compound; symmetry; theory; calculated band gap [eV]; lab value
Cs2TlNbTe4; I-42m; HSE06; 1.9; -
Li3Al2(PO4)3; P1; DD-r²SCANH; 9.9; -
YFe3Co2; Cccm; r2SCAN; 0.0; -
KLiGeF6; R3; DD-r²SCANH with spin-orbit coupling; 13.6; -
K2AgCuO4; Immm; HSE06; 2.7; -
LiVF3; Fddd; HSE06; 4.2; -
zinc aluminum sulfide; Pc; DD-RSH-CAM with spin-orbit coupling; 5.2; ZnAl2S4 (spinel, Fd-3m): band gap = 3.42 eV
TlCuSb2Te4; Cmc21; PBEsol; 0.1; -
thallium magnesium trichloride; Pnma; HSE06; 3.7; -
Ba2ThO4; Cmce; HSE06; 4.7; -
K2ReMnH6; Fm-3m; r2SCAN; 0.2; -
BeNi3S4; P-4m2; r²SCAN+rVV10; 0.0; -
Cs6AsBr2Cl; P21/c; HSE06; 0.8; -
Zr2TiBi3; P63/mmc; r2SCAN; 0.0; -
zinc tungsten oxide; P3121; r2SCAN; 5.2; -
FeRu3Ir4; Cmmm; PBE; 0.0; -
BC2N; P3m1; HSE06; 5.4; BC2N (phase not stated): band gap = 2.0 eV
lithium yttrium iodide; C2/m; HSE06+D3; 3.8; -
Li3Ba2Mn3As5; I-4m2; r2SCAN; 0.0; -
RuIrZn2; P4/mmm; r2SCAN; 0.0; -
LiSiON; Pna21; HSE06; 6.0; -
BiBS3; P63; r²SCAN+rVV10; 1.8; -
NaVO(PO4); Cc; r2SCAN; 0.9; -
Ba2Mn3As4; Ibam; HSE06; 0.0; -